In2AlSb3 (space group Cm) was studied in mBJ, where its CBM effective mass equals 0.07 m_e.
rhombohedral C12H12CrO6 (space group #146) (at 1.5 GPa) was studied in EV93 (remark: doubtful: the result may have an error that comes from the set-up or the analysis), where its CBM effective mass equals 4.65 m_e.